GGA-PBEsol predicts that SrCaAsI (Pmm2, orthorhombic) has a lowest optical-branch frequency at the BZ center (negative for an imaginary mode) of 29.09 cm-1.
PET-OMAD-S (machine-learned potential) predicts that Sn3C6Si (R3m, rhombohedral) has a lowest optical-branch frequency at the BZ center (negative for an imaginary mode) of 27.77 cm-1.
GGA-PBE predicts that K2ClBr (R-3m, rhombohedral) (+2.25% equibiaxial strain in (0001)) has a lowest optical-branch frequency at the BZ center (negative for an imaginary mode) of 76.35 cm-1.
r²SCAN predicts that NaSr2SiI (P4mm) (+1% uniaxial strain along [001]) has a lowest optical-branch frequency at the BZ center (negative for an imaginary mode) of 45.27 cm-1.
GGA-PBE gives PbCdTe2 (C2/m, monoclinic) a lowest optical-branch frequency at the BZ center (negative for an imaginary mode) of 40.42 cm-1.
GGA-PBEsol predicts that MgCdTe2 (P3m1, trigonal) has a lowest optical-branch frequency at the BZ center (negative for an imaginary mode) of 16.27 cm-1.
EAM (force field) gives L12 AuCu3 (Pm-3m) (+2% uniaxial strain along [001]) a lowest optical-branch frequency at the BZ center (negative for an imaginary mode) of 117.1 cm-1.
MACE-MPA-0 (machine-learned potential) gives NiAgIn2 (P2/m, monoclinic) a lowest optical-branch frequency at the BZ center (negative for an imaginary mode) of 38.21 cm-1.
As measured, BaCl2 (monoclinic) has a refractive index of 1.7361 (single value). GGA-PBEsol predicts that cubic BaCl2 (Fm-3m) has a lowest optical-branch frequency at the BZ center (negative for an imaginary mode) of 130.2 cm-1, an average electronic part of the relative permittivity of 3.045, a directionally averaged long-wavelength refractive index of 1.745 and an optical birefringence (extraordinary minus ordinary) of 0.000.
GGA-PBEsol gives InAlO2 (P6_3/mmc, hexagonal) a lowest optical-branch frequency at the BZ center (negative for an imaginary mode) of 46.63 cm-1.
SevenNet-l3i5 (machine-learned potential) predicts that Ru2Ni6GeSi3 (Pm, monoclinic) has a lowest optical-branch frequency at the BZ center (negative for an imaginary mode) of 86.97 cm-1.
GFN1-xTB (tight binding) gives Ga2PAs (P3m1) a lowest optical-branch frequency at the BZ center (negative for an imaginary mode) of 45.10 cm-1.